{"compound": "solute Tl in host Cu (T = 425 °C, +1.4 GPa applied)", "method": "Our DFT code (LDA)", "remark": "positive pressure is hydrostatic tension", "E_bind(sol–vac) [eV]": 0.466, "activation barrier for impurity exchange with a neighbouring vacancy [eV]": 0.313, "diffusion activation energy Q_solute [eV]": 1.67, "log10 of the solute diffusion coefficient in cm²/s": -14.10}
{"compound": "In solute in Ir at T = 300 °C", "method": "Our DFT code (LDA)", "E_bind(sol–vac) [eV]": 0.289, "activation barrier for impurity exchange with a neighbouring vacancy [eV]": 0.771, "relaxation volume of the impurity atom [Å³]": 4.22, "log10 of the solute diffusion coefficient in cm²/s": -37.20}
{"compound": "Pb in Cu at 380 °C and +0.2 GPa", "method": "Our DFT code (LDA)", "remark": "positive pressure is hydrostatic tension", "E_bind(sol–vac) [eV]": 0.650, "attempt rate [THz]": 2.23, "diffusion activation energy Q_solute [eV]": 1.55, "log10 of the solute diffusion coefficient in cm²/s": -14.02}
{"compound": "solute Sb in host Au (T = 115 °C, −1 GPa applied)", "method": "Our DFT code (LDA)", "remark": "positive pressure is hydrostatic tension", "E_bind(sol–vac) [eV]": 0.400, "activation barrier for impurity exchange with a neighbouring vacancy [eV]": 0.533, "relaxation volume of the impurity atom [Å³]": 7.32, "log10 of the solute diffusion coefficient in cm²/s": -17.04}
{"compound": "solute Zr in host Cu (T = 380 °C, +0.2 GPa applied)", "method": "Our DFT code (LDA)", "remark": "positive pressure is hydrostatic tension", "E_bind(sol–vac) [eV]": 0.447, "attempt rate [THz]": 4.95, "diffusion activation energy Q_solute [eV]": 1.67, "log10 of the solute diffusion coefficient in cm²/s": -14.90}
{"compound": "Sb solute in Ag at T = 400 °C", "method": "VASP (PBE)", "E_bind(sol–vac) [eV]": 0.260, "relaxation volume of the impurity atom [Å³]": 7.69, "attempt rate [THz]": 1.93, "log10 of the solute diffusion coefficient in cm²/s": -11.17}
{"compound": "solute Ge in host Cu (T = 495 °C, +1.5 GPa applied)", "method": "PBEsol", "remark": "positive pressure is hydrostatic tension", "E_bind(sol–vac) [eV]": 0.227, "activation barrier for impurity exchange with a neighbouring vacancy [eV]": 0.524}